Simulation summary

| Crystal | Symmetry | Case | Theory | Remark | Result |
|---|---|---|---|---|---|
| Ag4PdNiSn2 | P-4m2 | +3% shear strain between [001] and [110] | PBEsol | - | average nearest-neighbor distance 2.724 Å; shortest Ag–X distance (X in the first shell) 2.750 Å; longest Ag–neighbour distance in the first coordination sphere 3.048 Å |
| alpha-molybdenum(III) chloride | - | -3.6% (001) biaxial strain, out-of-plane dimension fixed | rVV10 | - | average nearest-neighbor distance 2.419 Å; shortest Cl–X distance (X in the first shell) 2.384 Å; longest Cl–neighbour distance in the first coordination sphere 2.509 Å |
| NiRuF₆ | - | 2D slab | PBEsol | not the ground state | average nearest-neighbor distance 1.939 Å; separation of the outermost nuclei along the surface normal 2.067 Å; lattice parameter a 5.260 Å; mean F-site bond distance (CN = 2) 1.966 Å |
| WMoO6 | Pmm2 | -4.5% biaxial strain in the (001) plane, other dimensions held | PBEsol | - | average nearest-neighbor distance 1.779 Å; shortest W–X distance (X in the first shell) 1.745 Å; longest W–neighbour distance in the first coordination sphere 1.844 Å |
| Li2H2AsCl | Pm | on the lattice of Li2H2PCl | PBE | - | average nearest-neighbor distance 1.951 Å; mean distance between the As site and its first-shell neighbors 1.578 Å |
| Sn2Ge5Si | R3m | -3% biaxial strain in the (0001) plane, other dimensions held | PBEsol | - | average nearest-neighbor distance 2.466 Å; shortest Sn–X distance (X in the first shell) 2.547 Å; longest Sn–neighbour distance in the first coordination sphere 2.697 Å |
| lead metastannate | I4/m | -3% (001) biaxial strain, out-of-plane dimension fixed | PBEsol | - | average nearest-neighbor distance 2.029 Å; shortest Sn–X distance (X in the first shell) 1.950 Å; longest Sn–neighbour distance in the first coordination sphere 2.214 Å |
| NbW₄HfC₆ | P3m1 | in the unit cell of HfTa₄NbC₆ | PBEsol | - | average nearest-neighbor distance 2.212 Å; mean W-site bond distance (CN = 6) 2.213 Å |
| MoPtS₄ | P3̄m1 | in the unit cell of PtMoSe₄ | rev-vdW-DF2 | - | average nearest-neighbor distance 2.449 Å; mean S-site bond distance (CN = 3) 2.449 Å |
| ordered GaAs₀.₈Sb₀.₂ | Cm | in the unit cell of In₅As₄Sb | PBEsol | - | average nearest-neighbor distance 2.635 Å; mean Ga-site bond distance (CN = 4) 2.668 Å |
| Cd3Hg3Zn2Se8 | Cmm2 | +2.4% biaxial strain in the (001) plane, other dimensions held | PBEsol | - | average nearest-neighbor distance 2.568 Å; shortest Zn–X distance (X in the first shell) 2.500 Å; longest Zn–neighbour distance in the first coordination sphere 2.503 Å |
| GeSi₂O₆ | C222 | +3% (001) biaxial strain, out-of-plane dimension fixed | PBEsol | - | average nearest-neighbor distance 1.652 Å; shortest O–X distance (X in the first shell) 1.639 Å; longest O–neighbour distance in the first coordination sphere 1.753 Å |
| Ni₂Pd₂GeSi | P6̄ | under +5.4% shear between [0001] and [11̄00] | PBE | - | average nearest-neighbor distance 2.387 Å; shortest Ge–X distance (X in the first shell) 2.386 Å; longest Ge–neighbour distance in the first coordination sphere 2.755 Å |
| ordered Si₀.₂₅Ge₀.₇₅ | P3m1 | +3% (0001) biaxial strain, out-of-plane dimension fixed | PBEsol | - | average nearest-neighbor distance 2.458 Å; shortest Ge–X distance (X in the first shell) 2.433 Å; longest Ge–neighbour distance in the first coordination sphere 2.494 Å |
| zirconium disulphide | - | 2D slab, uniaxially strained in-plane by +2.4%, normal to a shortest lattice vector | PBEsol | - | average nearest-neighbor distance 2.551 Å; separation of the outermost nuclei along the surface normal 2.864 Å; shortest S–X distance (X in the first shell) 2.551 Å; longest S–neighbour distance in the first coordination sphere 2.571 Å; in-plane strain perpendicular to the loading direction -0.412 % |
| CoRuCl₆ | - | 2D slab | PBEsol | - | average nearest-neighbor distance 2.243 Å; separation of the outermost nuclei along the surface normal 2.543 Å; lattice parameter a 5.854 Å; mean Co-site bond distance (CN = 6) 2.231 Å |